When MoNiP8 (space group P-31c) (r2SCAN structure) is calculated with LAK + Boltzmann transport with a constant mean free path (remark: not checked against measurements), the orbital MR (B ⊥ I, Bλ = 100 T nm, three-axis average) is 8.2 %, the orbital MR (B ⊥ I, Bλ = 1000 T nm, three-axis average) is 210 %, the longitudinal orbital magnetoresistance Δρ/ρ at Bℓ = 100 T nm, averaged over three axes is 4.8 % and the longitudinal orbital magnetoresistance Δρ/ρ at Bℓ = 1000 T nm, averaged over three axes is 58 %.
When diffusion of interstitial B in bixbyite In₂O₃ (space group Ia3̄, #206) (path: the lowest for long-range travel, charge +3) is calculated with HSE06 (remark: a rival form or path lies close; not checked against measurements), the lowest principal value of the migration dipole tensor, P_saddle − ⟨P_ground⟩ with the ground state averaged over its orientations (positive when it dilates the lattice) is -10.1 eV, the ΔP2 (ΔP1 ≤ ΔP2 ≤ ΔP3), principal values of the saddle-point elastic dipole minus the orientation-averaged ground-state dipole, positive = expansive is 0.9 eV and the highest principal value of the activation elastic dipole tensor (saddle point minus orientation-averaged ground state, positive for expansion) is 5.6 eV.
We ran r2SCAN+rVV10//rev-vdW-DF2 on the reaction dmap* → CH3N(CH3)CH2C(CH3)O* + H* on Al-terminated θ-CuAl2(001) (dmap: 1-dimethylamino-2-propoxide) (remark: not checked against measurements) and found that its reaction energy for separately adsorbed reactants and products is 0.48 eV.
When a Zn atom (bonded to 3 O; to 4 O without the defect; 1.50 Å from the defect) at an O vacancy (charge 0; the missing O was bonded to 2 In and 2 Zn; nearest metals Zn at 1.5 Å, In at 1.9 Å, In at 2.4 Å, Zn at 2.6 Å and Zn at 3.0 Å) in a-In-Zn-O (cation ratio In:Zn = 1:3) is calculated with LAK on r2SCAN geometries (remark: such values missed their lab check; a learned potential made the glass; it may ionize in a larger cell; includes a lasting rearrangement of the glass), the ⁶⁷Zn quadrupolar coupling constant C_Q is -11.0 MHz.